Computed values

When NbWIr₂ [P4/mmm] is calculated with r2SCAN meta-GGA, the electric field gradient (EFG) Vzz at iridium nuclei is 1.31 ×10²¹ V/m², the (Vxx − Vyy)/Vzz at the Ir site is 0.18, the size of the Ir NMR quadrupolar coupling CQ is 25.8 MHz and the Ir NQR frequency ν_NQR (highest line) is 13.0 MHz.

We ran r2SCAN meta-GGA on La₅Sc₄Au₄ [I4/m] and found that its electric field gradient (EFG) Vzz at scandium nuclei is 1.56 ×10²¹ V/m², its (Vxx − Vyy)/Vzz at the Sc site is 0.06, its size of the Sc NMR quadrupolar coupling CQ is 8.29 MHz, its Sc NQR frequency ν_NQR (highest line) is 1.78 MHz, its electric field gradient (EFG) Vzz at gold nuclei is 24.8 ×10²¹ V/m² and its (Vxx − Vyy)/Vzz at the Au site is 0.94.

We ran r2SCAN meta-GGA on MgMoPt₂ [P4/mmm] and found that its electric field gradient (EFG) Vzz at molybdenum nuclei is -0.01 ×10²¹ V/m² and its electric field gradient (EFG) Vzz at platinum nuclei is 4.80 ×10²¹ V/m².

We ran r2SCAN meta-GGA on AuSbAs2 [R3m] and found that its electric field gradient (EFG) Vzz at gold nuclei is -3.56 ×10²¹ V/m², its (Vxx − Vyy)/Vzz at the Au site is 0.00, its size of the Au NMR quadrupolar coupling CQ is 47.1 MHz and its Au NQR frequency ν_NQR (highest line) is 23.5 MHz.

When Ca₂PdAu₆ [P3̄m1] is calculated with r2SCAN meta-GGA, the electric field gradient (EFG) Vzz at gold nuclei is -20.2 ×10²¹ V/m², the (Vxx − Vyy)/Vzz at the Au site is 0.57, the size of the Au NMR quadrupolar coupling CQ is 267 MHz and the Au NQR frequency ν_NQR (highest line) is 141 MHz.

We ran r2SCAN meta-GGA on SrPt₂Ga₂ [I4/mmm] and found that its electric field gradient (EFG) Vzz at platinum nuclei is -2.90 ×10²¹ V/m² and its (Vxx − Vyy)/Vzz at the Pt site is 0.00.

We ran r2SCAN meta-GGA on LaIrInGa₄ [P4/mmm] and found that its electric field gradient (EFG) Vzz at iridium nuclei is 1.67 ×10²¹ V/m² and its (Vxx − Vyy)/Vzz at the Ir site is 0.00.

When BaPt₂Al₉ [I4₁/amd] is calculated with r2SCAN meta-GGA, the electric field gradient (EFG) Vzz at platinum nuclei is 7.70 ×10²¹ V/m² and the (Vxx − Vyy)/Vzz at the Pt site is 0.87.

We ran r2SCAN+rVV10 on AuSbS2 [P-1] and found that its electric field gradient (EFG) Vzz at gold nuclei is -48.2 ×10²¹ V/m², its (Vxx − Vyy)/Vzz at the Au site is 0.27, its size of the Au NMR quadrupolar coupling CQ is 638 MHz and its Au NQR frequency ν_NQR (highest line) is 323 MHz.

When Ag₃HgVO₄ [P1] is calculated with r2SCAN+U, the electric field gradient (EFG) Vzz at mercury nuclei is -18.4 ×10²¹ V/m², the (Vxx − Vyy)/Vzz at the Hg site is 0.21, the size of the Hg NMR quadrupolar coupling CQ is 172 MHz and the Hg NQR frequency ν_NQR (highest line) is 86.6 MHz.

When HgF [I4/mmm] is calculated with r2SCAN+rVV10, the electric field gradient (EFG) Vzz at mercury nuclei is -44.2 ×10²¹ V/m², the (Vxx − Vyy)/Vzz at the Hg site is 0.00, the size of the Hg NMR quadrupolar coupling CQ is 413 MHz and the Hg NQR frequency ν_NQR (highest line) is 207 MHz.

When PdPtCu₁₄ [Amm2] is calculated with r2SCAN meta-GGA, the electric field gradient (EFG) Vzz at platinum nuclei is -11.4 ×10²¹ V/m² and the (Vxx − Vyy)/Vzz at the Pt site is 0.22.